crystal & symmetry & system & functional & maximum spin magnetic moment on a single atom [Bohr magnetons] & E$_{strained}$ − E$_{unstrained}$ [meV atom⁻¹] & uniaxial stress (+ tensile, − compressive) [GPa] \\
\hline
orthorhombic Co$_3$Al$_2$GeO$_8$ & Imm2, No. 44 & -1.5% uniaxial strain along [100] & PBEsol & 2.197 & 1.301 & -3.037 \\